Crystal, Space group, Case, Functional, Remark, Result
tetragonal TiRh, "P4/mmm, tetragonal", "(001) biaxial strain, ε = +1.2%", PW91, doubtful, strain energy Es 2.611 meV/atom
monoclinic ordered Hg0.5Zn0.5S, "Cm, monoclinic", "(010) biaxial strain, ε = +0.75%", Stillinger-Weber (force field), -, strain energy Es 0.939 meV/atom; mean biaxial stress (tension positive) 0.895 GPa
trirutile Li2TiF6, -, "(001) biaxial strain, ε = -4.5%", PET-MAD-S 1.6 (machine-learned potential), -, strain energy Es 18.33 meV/atom; mean biaxial stress (tension positive) -6.673 GPa
Ge2Si3C3Sn2, R3m, +1.6% biaxial strain in the (0001) plane, MACE-MPA-0 (machine-learned potential), -, strain energy Es 4.924 meV/atom; mean biaxial stress (tension positive) 2.792 GPa
tetragonal MnCo4Ni3, "P-4m2, tetragonal", "(100) biaxial strain, ε = +1.6%", PET-OMat-S (machine-learned potential), -, strain energy Es 3.052 meV/atom; mean biaxial stress (tension positive) 2.603 GPa
Li5NCl2, R-3m, -1.5% uniaxial strain along [1-100], optB88-vdW, -, strain energy Es 0.839 meV/atom; axial stress under uniaxial loading (tensile positive) -1.285 GPa
orthorhombic ordered PbS0.75Se0.25, "Pmmm, orthorhombic", "(001) biaxial strain, ε = -1.2%", PET-OMat-S (machine-learned potential), -, strain energy Es 2.223 meV/atom; mean biaxial stress (tension positive) -1.078 GPa
tetragonal Fe2Co3Ni3, "P-4m2, tetragonal", "(001)-plane biaxial strain: +1%, cell clamped out of plane", PET-OMat-S (machine-learned potential), -, strain energy Es 2.552 meV/atom; mean biaxial stress (tension positive) 3.658 GPa